DFT results

Compound & System & Functional & Remark & Quadrupole coupling C_Q of ⁶⁷Zn [MHz] \\
\hline
am-InGaZnO4 & Zn atom (bonded to 4 O; 3.57 Å from the defect) at an O vacancy holding one H (charge +1; as H on metal; the missing O was bonded to 1 Ga and 2 Zn; nearest metals Zn at 1.8 Å, Zn at 2.6 Å, Ga at 3.5 Å, Zn at 3.6 Å and Zn at 3.6 Å) & HSE06 on r2SCAN geometries & such values missed their lab check; a learned potential made the glass; includes a lasting rearrangement of the glass; the sign means little, as η is near 1 & -44.7 \\
amorphous In-Ga-Zn oxide (In:Ga:Zn = 2:1:2) & Zn atom (bonded to 4 O; 3.79 Å from the defect) at an O vacancy holding one H (charge -1; as H on metal; the missing O was bonded to 1 In, 1 Ga and 1 Zn; nearest metals Ga at 1.9 Å, Zn at 1.9 Å, In at 2.2 Å, In at 3.5 Å and Ga at 3.5 Å) & HSE06 on r2SCAN geometries & such values missed their lab check; a learned potential made the glass; it may ionize in a larger cell; metals trap two of the electrons, and in HSE06 such forms are almost never as stable as charge +1; the sign means little, as η is near 1 & 14.4 \\